Simulation summary

## Fe5Co2Pt intermetallic [R3m], biaxially strained by +4.5% in the (0001) plane, cell otherwise fixed
DFT-r2SCAN results
electronic density of states near the Fermi level (within about 0.2 eV): 0.579 states/eV per atom
spin polarization around the Fermi energy: -49.81 %
highest spin moment of any atom: 3.182 μ_B
strain-induced change in total energy: 63.44 meV per atom
average in-plane stress (tensile positive): 16.68 GPa